When a C atom (bonded to 3 H and C; one of 2 alike) of intact adsorbed ZnEt2 on hydroxylated α-Al$_2$O$_3$(0001) slab carrying 15.3 bridging OH groups per square nanometer of surface (at a coverage of 0.73/nm²) is calculated with HSE06 ΔSCF on r²SCAN+rVV10 geometries (remark: its lab check passed, but had no case like this), the binding energy E$_b$ of the carbon 1s level with respect to the vacuum level of the surface without adsorbates (calibrated to one measured line) is 288.90 eV.

We ran HSE06 ΔSCF on r²SCAN+rVV10 geometries on a C atom (in C7H9Ru; bonded to 3 C and Ru) of the adsorbed product of the step O-H* + Ru(EtCp)(dmpd) → O-Ru(EtCp)* + Hdmpd (dmpd = 2,4-dimethylpentadienyl) on α-cristobalite SiO$_2$(101) surface with 4.9 single silanol groups per nm² (at a coverage of 0.61/nm²) (remark: its lab check passed, but had no case like this; the product may have lower forms) and found that its binding energy E$_b$ of the carbon 1s level with respect to the vacuum level of the surface without adsorbates (calibrated to one measured line) is 290.75 eV.

When a C atom (bonded to H and 2 C; one of 3 alike) of intact adsorbed pyridine on bare Al(111) (coverage 0.91 per nm²) is calculated with RPBE ΔSCF on r²SCAN+rVV10 geometries (remark: its lab check passed, but had no case like this; a charge-transfer final state, so the main line may lie higher), the Fermi-referenced C 1s XPS binding energy calibrated to a single measured peak is 284.99 eV.

When a C atom (in C2H6Al; bonded to 3 H and Al; one of 2 alike) of the adsorbed product of the step O-H* + AlMe3 → O-AlMe2* + CH4 on OH-terminated amorphous Ta$_2$O$_5$ (4.7 OH nm⁻²) (at a coverage of 0.79/nm²) is calculated with PBEsol ΔSCF on r²SCAN+rVV10 geometries (remark: its lab check passed, but had no case like this; one small patch, and a learned potential made the glass; the surface is metastable, as it has a lower form; the product may have lower forms), the binding energy E$_b$ of the carbon 1s level with respect to the vacuum level of the surface without adsorbates (calibrated to one measured line) is 287.49 eV.

When a C atom (in C7H9; bonded to H and 2 C, and to Ru of the surface; C-C 1.43 to 1.45 Å, C-surface Ru 2.23 Å; one of 3 alike) of the adsorbed product of the step Ru(EtCp)2 → Ru(EtCp)* + EtCp* on Ru(0001), with a quarter layer of O in hcp hollows (2×2) (coverage 0.99 per nm²) is calculated with PBEsol ΔSCF on r²SCAN+rVV10 geometries (remark: its lab check passed, but had no case like this; the product may have lower forms), the Fermi-referenced C 1s XPS binding energy calibrated to a single measured peak is 284.20 eV.

When a C atom (in CH3; bonded to 3 H, and to Al of the surface; one of 2 alike) of reacted GaMe3 (split into CH3Ga (on Al and N) and 2 × CH3 (on Al)) on clean (10$\bar{1}$0) surface of AlN (at a coverage of 1.08/nm²) is calculated with HSE06 ΔSCF on r²SCAN+rVV10 geometries (remark: its lab check passed, but had no case like this; other products may be lower), the binding energy E$_b$ of the carbon 1s level with respect to the vacuum level of the surface without adsorbates (calibrated to one measured line) is 287.80 eV.

We ran HSE06 ΔSCF on r²SCAN+rVV10 geometries on a C atom (bonded to H and 2 C, and to Si of the surface; C-C 1.55 to 1.57 Å, C-surface Si 1.84 Å) of intact adsorbed aniline on clean β-Si$_3$N$_4$(0001) slab (at a coverage of 0.67/nm²) (remark: its lab check passed, but had no case like this; the surface is metastable, as it has a lower form) and found that its binding energy E$_b$ of the carbon 1s level with respect to the vacuum level of the surface without adsorbates (calibrated to one measured line) is 290.08 eV.

We ran PBEsol ΔSCF on r²SCAN+rVV10 geometries on a C atom (bonded to 3 H and O; one of 3 alike) of gaseous trimethoxo(pentamethylcyclopentadienyl)titanium (Ti(C5Me5)(OMe)3) (isolated molecule) and found that its vacuum-referenced C 1s core-level binding energy calibrated against one experimental peak is 291.42 eV and its XPS chemical shift of C 1s vs. C bonded to 4 H in CH$_4$(g) is 0.58 eV.

When a C atom (bonded to O and 2 C; one of 4 alike) of gaseous bis(acetylacetonato)palladium (Pd(acac)2) (in the isolated-molecule limit) is calculated with RPBE ΔSCF on r²SCAN+rVV10 geometries (remark: its lab check passed, but lacked some of these elements), the vacuum-referenced C 1s core-level binding energy calibrated against one experimental peak is 291.77 eV and the XPS chemical shift of C 1s vs. C bonded to 4 H in CH$_4$(g) is 0.93 eV.

We ran r²SCAN ΔSCF on r²SCAN+rVV10 geometries on a C atom (in CO; bonded to O, and to 2 Si of the surface) of reacted CO (inserted into a surface Si-Si bond) on Si(100)-(2×1), with one OH and one H on each dimer, and every OH on the same side of the row (coverage 0.85 per nm²) (remark: other products may be lower; less sure, as electrons probably drifted into a level that the hole pulls down) and found that its binding energy E$_b$ of the carbon 1s level with respect to the vacuum level of the surface without adsorbates (calibrated to one measured line) is 289.77 eV.

When a C atom (bonded to 3 H and O) of intact adsorbed MeOH on clean Ta(110) (at a coverage of 0.81/nm²) is calculated with r²SCAN ΔSCF on r²SCAN+rVV10 geometries (remark: at best metastable, as a reacted form is lower), the Fermi-referenced C 1s XPS binding energy calibrated to a single measured peak is 286.52 eV.

When a C atom (in C2H5; bonded to 3 H and C) of reacted GaEt3 (split into C4H10Ga (on Al and Ni) and C2H5 (on Al and Ni)) on clean (110) surface of NiAl (at a coverage of 1.08/nm²) is calculated with RPBE ΔSCF on r²SCAN+rVV10 geometries (remark: its lab check passed, but had no case like this; other products may be lower), the Fermi-referenced C 1s XPS binding energy calibrated to a single measured peak is 284.66 eV.

When a C atom (bonded to 2 O and C) of intact adsorbed tBuCOOH on half-monolayer (2×1) phase of O in triply coordinated sites on Mo(110) (at a coverage of 0.89/nm²) is calculated with r²SCAN ΔSCF on r²SCAN+rVV10 geometries (remark: its lab check passed, but had no case like this), the Fermi-referenced C 1s XPS binding energy calibrated to a single measured peak is 287.52 eV.

When a C atom (bonded to O and Mo, and to O of the surface) of intact adsorbed Mo(CO)6 on hydroxylated ($\bar{1}$11) face of monoclinic-phase HfO$_2$ bearing 2.3 terminal and 2.3 bridging OH groups per square nanometer (at a coverage of 0.76/nm²) is calculated with HSE06 ΔSCF on r²SCAN+rVV10 geometries (remark: its lab check passed, but had no case like this; a bond of the surface opens; less sure, as electrons probably drifted into a level that the hole pulls down), the binding energy E$_b$ of the carbon 1s level with respect to the vacuum level of the surface without adsorbates (calibrated to one measured line) is 292.47 eV.

We ran PBEsol ΔSCF on r²SCAN+rVV10 geometries on a C atom (bonded to O and Co, and to 2 Ru and Al of the surface; one of 2 alike) of intact adsorbed CoCp(CO)2 on clean (110) surface of RuAl (at a coverage of 1.00/nm²) (remark: its lab check passed, but had no case like this) and found that its Fermi-referenced C 1s XPS binding energy calibrated to a single measured peak is 285.57 eV.

We ran r²SCAN ΔSCF on r²SCAN+rVV10 geometries on a C atom (bonded to 3 H and C) of gaseous ethyldimethylamine (NEtMe2) (isolated molecule) and found that its vacuum-referenced C 1s core-level binding energy calibrated against one experimental peak is 290.50 eV, its XPS chemical shift of C 1s vs. C bonded to 4 H in CH$_4$(g) is -0.34 eV, its initial-state C 1s chemical shift referenced to C bonded to 4 H atoms in the free CH$_4$ molecule is 0.22 eV and its final-state contribution to the C 1s core-level shift relative to C bonded to 4 H in gas-phase CH$_4$ is -0.56 eV.

When a C atom (in C4H13NSi2; bonded to 3 H and Si; one of 4 alike) of reacted SiMe3(NHSiMe3) (split into C4H13NSi2 (on Ir) and 2 × CH3 (on Ir)) on clean Ir(111) (at a coverage of 0.98/nm²) is calculated with r²SCAN ΔSCF on r²SCAN+rVV10 geometries (remark: its lab check passed, but had no case like this; other products may be lower; a charge-transfer final state, so the main line may lie higher), the Fermi-referenced C 1s XPS binding energy calibrated to a single measured peak is 284.03 eV.

We ran PBEsol ΔSCF on r²SCAN+rVV10 geometries on a C atom (bonded to 3 H and C; C-C 1.49 Å) of gaseous 4-methylamino-3-penten-2-one (Hacnac) (in the isolated-molecule limit) and found that its vacuum-referenced C 1s core-level binding energy calibrated against one experimental peak is 291.10 eV and its XPS chemical shift of C 1s vs. C bonded to 4 H in CH$_4$(g) is 0.26 eV.

We ran RPBE ΔSCF on r²SCAN+rVV10 geometries on a C atom (bonded to 3 H and Al; one of 2 alike) of intact adsorbed AlMe2F on clean Cu(111) (at a coverage of 1.14/nm²) (remark: its lab check passed, but had no case like this) and found that its Fermi-referenced C 1s XPS binding energy calibrated to a single measured peak is 282.88 eV.

When a C atom (in C3H7Si; bonded to 2 H and 2 C) of reacted Si(nPr)Cl3 (split into C3H7Si (on W) and 3 × Cl (on W)) on clean W(110) (at a coverage of 0.88/nm²) is calculated with RPBE ΔSCF on r²SCAN+rVV10 geometries (remark: its lab check passed, but had no case like this; other products may be lower; a charge-transfer final state, so the main line may lie higher), the Fermi-referenced C 1s XPS binding energy calibrated to a single measured peak is 284.88 eV.

We ran r²SCAN ΔSCF on r²SCAN+rVV10 geometries on a C atom (in C5H7O2; bonded to 3 H and C; one of 2 alike) of reacted acetylacetone (enol) (split into C5H7O2 (on Mg) and H (on O)) on clean (100) surface of MgO (at a coverage of 0.71/nm²) (remark: other products may be lower) and found that its binding energy E$_b$ of the carbon 1s level with respect to the vacuum level of the surface without adsorbates (calibrated to one measured line) is 289.53 eV.

When a C atom (bonded to 2 H, N and C; one of 2 alike) of intact adsorbed HNEt2 on pristine NiSi(010) in the Pnma setting with b as the smallest lattice parameter (at a coverage of 0.89/nm²) is calculated with PBEsol ΔSCF on r²SCAN+rVV10 geometries (remark: its lab check passed, but had no case like this; the thin slab distorts; the surface is metastable, as it has a lower form), the Fermi-referenced C 1s XPS binding energy calibrated to a single measured peak is 286.24 eV.

When a C atom (bonded to 4 C) of intact adsorbed tBuCOOH on bare TiN(100) (coverage 0.86 per nm²) is calculated with r²SCAN ΔSCF on r²SCAN+rVV10 geometries (remark: its lab check passed, but had no case like this; at best metastable, as a reacted form is lower; the hole is probably overscreened in this small cell), the Fermi-referenced C 1s XPS binding energy calibrated to a single measured peak is 286.24 eV.

We ran r²SCAN ΔSCF on r²SCAN+rVV10 geometries on a C atom (in C3H9Si; bonded to 3 H and Si; one of 2 alike) of the adsorbed product of the step SiMe3(NMe2) → SiMe3* + NMe2* on bare hexagonal La$_2$O$_3$(0001) surface (at a coverage of 0.83/nm²) (remark: its lab check passed, but had no case like this; the product may have lower forms; a little less sure, as it converged slowly) and found that its binding energy E$_b$ of the carbon 1s level with respect to the vacuum level of the surface without adsorbates (calibrated to one measured line) is 288.91 eV.